Computed values

Compound	Symmetry	Case	Theory	Result	experiment
Ba4Sb3	I-43d	neutral Ba vacancy, 28-atom cell	rSCAN	density of states within about 0.4 eV of the Fermi level 0.998 states/eV per atom	-
Ta5Ru	C2/m	(100) surface, 14.5 Å film	GGA-PBEsol	surface energy 3.42 J/m²	-
Nb$_2$AlC MAX phase	-	As substitutional on Nb ($\mathrm{As_{Nb}}$), 1 of 16 replaced	r2SCAN+D3(BJ)-ATM+SOC	density of states within about 0.4 eV of the Fermi level 0.370 states/eV per atom	-
Nb$_2$Te$_3$	No. 11	-	GGA-PBEsol	bulk modulus 76 GPa	-
Ca$_4$O$_3$F$_2$	No. 12	-	HSE03	calculated smallest direct gap 5.403 eV; hole mass (harmonic mean over directions) 1.650 m_e	-
Ca$_2$Pt$_2$In	No. 15	(010) surface plane, 5.6-Å-thick slab	HSE06 hybrid DFT	density of states within about 0.2 eV of the Fermi level 0.362 states/eV per atom	-
Sr$_5$Ca	No. 59	(010) surface plane, 6.2-Å-thick slab	GGA-PBEsol	work function 2.62 eV	-
VW$_2$GeSi$_5$	No. 107	-	GGA-PBEsol	elastic constant C33 475.4 GPa; elastic constant C44 203.3 GPa; Poisson's ratio (Hill average) 0.172; longitudinal speed of sound in a polycrystal 7.099 km/s; transverse speed of sound in a polycrystal 4.466 km/s; elastic Debye temperature 617.0 K	-
Ca$_2$CuN$_2$	No. 139	neutral antisite Cu on the Ca sublattice ($\mathrm{Cu_{Ca}}$), 25-atom supercell	GGA-PBEsol	density of states within about 0.4 eV of the Fermi level 0.508 states/eV per atom	-
Cu$_2$GeSTe$_2$	No. 8	-	r2SCAN+SOC	density of states within about 0.4 eV of the Fermi level 0.285 states/eV per atom	-
zinc-blende BeS	F-43m	Mn substituting for Be, 1 in 27	HSE06 hybrid DFT	calculated widest gap near the Fermi level 3.477 eV; calculated gap between filled and empty levels 3.477 eV; net spin moment of the cell 5 μB; largest spin moment on one atom 4.304 μB	undoped BeS (F-43m): band gap = 5.5 eV
NaRuBi$_2$O$_6$	No. 146	neutral Bi vacancy defect ($\mathrm{Vac_{Bi}}$) (site 1 of 2), 30-atom cell, μ$_i$ = μ$_i$(pure element)	r2SCAN meta-GGA	formation energy 4.30 eV	-